Within DFT (r2SCAN), a neutral missing germanium atom (V(Ge)) (site 4 of 6) in ordered Sn0.25Ge0.75 in R3m (supercell of 32 atoms) is found to have an average outward displacement of the defect's nearest neighbors of -0.122 angstrom and a largest atomic shift in the host crystal of 0.427 angstrom.

A neutral silicon-on-titanium antisite defect (Si(Ti)) (site 1 of 3) in O8SiTi3 in Pm (supercell of 24 atoms) was studied in DFT (r2SCAN), where its average outward displacement of the defect's nearest neighbors equals -0.144 angstrom and its largest atomic shift in the host crystal equals 0.488 angstrom.

A neutral missing tellurium atom (V(Te)) (site 4 of 6) in BiGaSb2Te6 in Cm (supercell of 30 atoms) was studied in rVV10, where its average outward displacement of the defect's nearest neighbors equals 0.119 angstrom and its largest atomic shift in the host crystal equals 0.162 angstrom.

A neutral missing oxygen atom (V(O)) in AgO2Rb in Pmmm (supercell of 32 atoms) was studied in DFT (r2SCAN), where its average outward displacement of the defect's nearest neighbors equals 0.001 angstrom and its largest atomic shift in the host crystal equals 0.100 angstrom.